Calculated properties

We ran DD-PBE0 on HSE06 geometries on an Ag-on-Si substitution (Ag_Si) in β-trisilicon tetranitride (charge +1, spin 2, about Cs symmetry, nucleus: Si with 4 N at 1.71 to 1.76 Å, 1.76 Å from the atom with the most spin, the higher in axial coupling's size of 2 such) (remark: the ground state is unsure; the isotropic part lacks core polarization) and found that its ²⁹Si a_iso is 7.67 MHz and its axial component b of the ²⁹Si hyperfine tensor (A∥ = a + 2b) is -0.23 MHz.

When the band of the rock of CH3 bonded to N (mixed with the antisymmetric deformation of CH3 bonded to N; the highest in wavenumber of 3 such; 3 modes per cell) at the reacting site after the step Ge-H* + Hf(NMe2)4 → Ge-Hf(NMe2)3* + HNMe2 on H/Ge(111) at 1 ML coverage (one H atop each surface Ge) (1.2 nm² per periodic cell) is calculated with r2SCAN+rVV10 (remark: the product may have lower forms), the intensity-weighted mean harmonic frequency is 1285 cm-1.

We ran HSE06 ΔSCF on r2SCAN+rVV10 geometries on a surface Zr atom (bonded to 6 O, and to Cl of the adsorbate; 1.5 Å below the adsorbate-free surface's top heavy atom) beside intact adsorbed AlMe2Cl on hydroxylated (-111) surface of monoclinic ZrO2 with 4.5 bridging OH groups per nm² (adsorbate coverage of 0.75 per nm²) (remark: its lab check passed, but had no case like this; partly dissociated, with a bond stretched by over 18%; a bond of the surface opens; less sure for a transition metal in a compound) and found that its Zr 3d5/2 BE shift from the substrate signal is 0.14 eV.

We ran rev-vdW-DF2 on the reaction MoO2I2* → MoOI2* + O* on Mo(110) precovered with 10.7 NH per nm² (1.12 nm² cell) (remark: the saddle has no imaginary mode on a rigid slab; the layer rearranges into a higher form than its reference, and a lower one may exist) and found that its breaking Mo-O bond distance at the TS is 2.87 angstrom, its Q_ads^TS (Bader, net) is -2.15 e and its ZPVE correction to the forward barrier height is -0.01 eV.

We ran DD-PBE0 on HSE06 geometries on a defect pair of a Nb-on-Hf substitution and a N interstitial (Nb_Hf–N_i) in monoclinic hafnium(IV) oxide (charge -1, spin 1/2, about C1 symmetry, nucleus: Nb with 7 O at 2.00 to 2.33 Å and 1 N at 2.10 Å, part of the defect and with the most spin) (remark: this charge is never the stable one) and found that its net spin within the atom's Voronoi cell is 0.789 electrons.

We ran r2SCAN+rVV10 on the etch step *AlCl + HCl(g) → *AlCl-Cl + H (on 1 O) (HCl splitting its H-Cl bond) on surface-chlorinated α-Al2O3(0001) with terminal Cl and bridging OH coverages of 5.1 and 5.1 nm⁻², respectively (A_cell = 1.37 nm²) (remark: not checked against measurements; a lower path may exist) and found that its Ea (from the adsorbed state) is 0.70 eV, its transition state energy ETS referenced to the free reactants is 0.51 eV, its backward activation energy Ea,b is 0.56 eV and its overall Ea (max. rise from any state to a later state) is 0.70 eV.

When the etch step (*O)2Si(CH3)2 + HF(g) + NH3(g) → (*O)SiF(CH3)2 + *OH + NH3(g) (HF breaking the Si-O back bond, with NH3 as the proton's relay) on SiO2 (amorphous, Si-CH3 coverage 4.1 nm⁻²) (Si center, neighbors before reaction O (1.64 Å), O (1.65 Å), C (1.84 Å) and C (1.85 Å), scission of the 1.64 Å bond, 1.45 nm² cell) is calculated with HSE06-D3(BJ)//r2SCAN+rVV10 with a CCSD(T) cluster correction (remark: r2SCAN+rVV10 missed its lab check on barriers; may include the release of crowding strain; one patch of a glass that a learned potential made; one site of one small amorphous model), the Ea (from the adsorbed state) is 0.98 eV, the transition state energy ETS referenced to the free reactants is -0.10 eV and the reverse barrier from the adsorbed products is 0.84 eV.

When an O atom (bonded to 1 In and 2 Ga; 2.57 Å from the defect) at an O vacancy holding one H (charge -1; as H on metal; the missing O was bonded to 3 Ga; nearest metals Ga at 1.9 Å, Ga at 2.2 Å, Ga at 2.5 Å, Ga at 2.5 Å and Ga at 2.9 Å) in amorphous indium-gallium oxide (1:2 In:Ga) is calculated with LAK on r2SCAN geometries (remark: such values missed their lab check; a learned potential made the glass; metals trap two of the electrons, and in HSE06 such forms are almost never as stable as charge +1; includes a lasting rearrangement of the glass), the ¹⁷O quadrupole coupling constant (C_Q) is 4.11 MHz.

When the reaction Ir(CH2CHCHCH2)(Cp)* → Ir(Cp)* + CH2CHCHCH2* on Ir(211) precovered with 7.7 NH per nm² (slab cell with a surface area of 1.82 nm²) is calculated with RPBE//rev-vdW-DF2 (remark: the barrier may be too high, as the path starts above the reactants' lowest state), the ΔETS relative to the clean surface (gas-phase reference for both) is 2.74 eV.

When a Zn atom (bonded to 4 O; 3.49 Å from the defect) at an O vacancy with one H 2.3 Å away (charge +1; as H on metal; the missing O was bonded to 1 In, 1 Ga and 1 Zn; the metals nearest to the vacant site are In at 2.1 Å, Zn at 2.4 Å, Ga at 3.3 Å, In at 3.5 Å and Zn at 3.7 Å) in reduced-density amorphous InGaZnO4 (ρ = 5.24 g cm⁻³) is calculated with HSE06 on r2SCAN geometries (remark: such values missed their lab check; a learned potential made the glass; includes a lasting rearrangement of the glass), the QCC C_Q for Zn-67 is 24.3 MHz.

We ran r2SCAN-D4//ωB97X-D3(BJ) on gaseous Se(NEt2)(OH) (name: (diethylamido)(hydroxo)selenium) (remark: not checked against measurements) and found that its vertical ionisation energy (VIE) is 8.18 eV, its adiabatic electron affinity EA_ad is 0.52 eV and its vertical detachment energy of the anion is 1.92 eV.

When a Zn atom (bonded to 4 O; 3.20 Å from the defect) at an O vacancy holding two H (charge +2; as one H on metal and a hydroxyl; the missing O was bonded to 4 Zn; nearest metals Zn at 1.9 Å, Zn at 1.9 Å, Zn at 2.0 Å, Zn at 2.0 Å and Ga at 3.6 Å) in In-Ga-Zn oxide (amorphous, 5:1:6 metal atomic ratio) is calculated with LAK on r2SCAN geometries (remark: such values missed their lab check; a learned potential made the glass; the sign means little, as η is near 1), the QCC C_Q for Zn-67 is 11.5 MHz.